Simulation summary

In$_2$GaVO$_6$ in No. 146 by r2SCAN+U -> E$_{hull}$ 51 meV per atom, crystal density 6.64 g/cc
calcium selenogallate (CaGa$_2$Se$_4$) in No. 97 by r2SCAN+rVV10 -> energy separation between the two highest valence bands 0.07 eV
SrCaSn$_6$ in No. 123 by r²SCAN -> small-sphere absorption in water over the 400–700 nm range 8.9 μm²/μm³, small-sphere absorption in water over the 700–1350 nm range 1.8 μm²/μm³
Rb$_3$Mn$_2$PaO$_8$ in No. 5 by r2SCAN+U -> Mn spin moment magnitude (with SOC) 2.32 Bohr magnetons, total spin moment (SOC included) 6.00 μB per formula unit
Bi$_3$CrSe$_6$ in No. 11 by HSE -> theoretical smallest direct gap 1.07 eV
RbNaSn2As2 in P3m1 by r2SCAN + spin-orbit coupling -> valence-band spin splitting Δ$_v$ 48 meV, conduction-band spin splitting Δ$_c$ 9 meV, spin-splitting strength α in the conduction band 0.58 eV Å
BaFe$_2$GeN$_2$ in No. 11 by r²SCAN -> Ge-site V$_{zz}$ 9.46 ×10²¹ V/m², Ge quadrupolar asymmetry parameter η$_Q$ 0.96, Ge NQCC (absolute value) 44.8 MHz, highest NQR transition frequency for Ge 6.87 MHz
Ca$_2$Cu$_5$Zn$_5$ in No. 47 by r²SCAN -> minimum Cu–Zn interatomic distance 2.51 angstrom, shortest Zn–Zn bond length 2.57 angstrom, minimum Ca–Zn interatomic distance 2.96 angstrom